Compound  Symmetry  Functional  Atomic volume [A^3/atom]
Na2 Ni1 O4 Zn1  P2/m  HSE  10